First-principles data

Ba2O6SnTi (Fm-3m, #225), titanium-site iron, site fraction 1/4 / DFT (PBE) / total spin magnetic moment of the cell 4 Bohr magnetons / max. atomic spin moment ms 3.061 Bohr magnetons
cubic AlN (F-43m, #216), aluminum-site cadmium, site fraction 1/27 / DFT (PBE) / total spin magnetic moment of the cell 1 Bohr magnetons / max. atomic spin moment ms 0.125 Bohr magnetons
C, B substituting for C in a sheet, 1 in 32 / DFT (PBE) (remark: doubtful: the moment doesn't fit the electron count, so bands are partly filled on this k-mesh) / total spin magnetic moment of the cell 0.556 Bohr magnetons / max. atomic spin moment ms 0.039 Bohr magnetons
AlB5N6 (P31m), neutral N vacancy (site 3 of 3), 36-atom cell / DFT (PBE) (remark: doubtful) / total spin magnetic moment of the cell 0.125 Bohr magnetons / max. atomic spin moment ms 0.007 Bohr magnetons
calcite-type NNaO3, neutral nitrogen vacancy, 30-site supercell / r2SCAN+D3(BJ)-ATM / total spin magnetic moment of the cell 1 Bohr magnetons / max. atomic spin moment ms 0.292 Bohr magnetons
ε-FeSi (P213, #198), iron-site manganese, 6.25% Mn substitution / DFT (PBEsol) / total spin magnetic moment of the cell 1 Bohr magnetons / max. atomic spin moment ms 0.646 Bohr magnetons
Ge2N4Si (P21/m, #11), germanium-site aluminum (site 2 of 2), site fraction 1/8 / PBEsol+D3(BJ) (remark: doubtful: the moment doesn't fit the electron count, so bands are partly filled on this k-mesh) / total spin magnetic moment of the cell 0.703 Bohr magnetons / max. atomic spin moment ms 0.180 Bohr magnetons
AlGa2N3 (P63mc, #186), gallium-site lead (site 1 of 2), site fraction 1/12 / r2SCAN meta-GGA / total spin magnetic moment of the cell 1 Bohr magnetons / max. atomic spin moment ms 0.212 Bohr magnetons
Ba3SrH6N2Se12 (P-6), P substituting for Se (2-fold site), 1 in 12 / PW91 / total spin magnetic moment of the cell 1 Bohr magnetons / max. atomic spin moment ms 0.354 Bohr magnetons
O2SSc2 (P63/mmc, #194), neutral scandium vacancy, 30-site supercell / DFT (PBE) (remark: doubtful) / total spin magnetic moment of the cell 0.930 Bohr magnetons
SiO2 (Ima2), N substituting for O (site 3 of 3), 12.5% N / PBE+D3(BJ) / total spin magnetic moment of the cell 1 Bohr magnetons / max. atomic spin moment ms 0.287 Bohr magnetons
beta-Y2Si2O7 (C2/m), neutral Si vacancy, 33-atom cell / DFT (PBE) / total spin magnetic moment of the cell 4 Bohr magnetons / max. atomic spin moment ms 0.906 Bohr magnetons
cubic CaF2, neutral fluorine vacancy, 24-site supercell / r2SCAN meta-GGA / total spin magnetic moment of the cell 1 Bohr magnetons / max. atomic spin moment ms 0.030 Bohr magnetons
Bi2GeSb2Te7 (P-3m1, #164), neutral tellurium-on-antimony antisite defect, 36-site supercell / rev-vdW-DF2 (remark: doubtful) / total spin magnetic moment of the cell 0.142 Bohr magnetons / max. atomic spin moment ms 0.019 Bohr magnetons
HfLi2O6W (R3, #146), hafnium-site vanadium, site fraction 1/4 / DFT (PBE) (remark: doubtful) / total spin magnetic moment of the cell 0.999 Bohr magnetons
O3-NaO2Sc (R-3m, #166), scandium-site hafnium, site fraction 1/7 / DFT (PBEsol) (remark: doubtful) / total spin magnetic moment of the cell 0.316 Bohr magnetons / max. atomic spin moment ms 0.028 Bohr magnetons